clean TiN(100) surface, surface Ti atom (bonded to 5 N, and to O of the adsorbate; 0.5 Å above the adsorbate-free surface's top heavy atom) beside the adsorbed product of the step RuO4 → RuO3* + O*, surface coverage 0.86 nm⁻²; r2SCAN+rVV10 (remark: may be in another magnetic state; the product may have lower forms); length of the shortest titanium–nitrogen bond: 2.18 angstrom; maximum Ti–N bond length: 2.65 angstrom; length of the Ti-O bond to the adsorbed species: 1.63 angstrom